Computed values

Task: estimate the DFT-PBEsol result for ordered Zn2Si2Bi3Sb0.5P0.5 (space group P1, no. 1).
Answer: energy of mixing from Zn2Si2Bi3Sb and Zn2Si2Bi3P in the C2 structure 7.225 meV/atom